Computed values

- Mo3WN2 (Pmm2): RPA@r2SCAN excess enthalpy over a mechanical mixture of Pmmn Mo2N and Pmmn W2N -8.680 meV/atom